DFT results

Formula; Space group; System; Functional; Theoretical E_gap [eV]
CoPdNi2; C2/m; +1% uniaxial strain along [100]; GGA-PBE; 0.00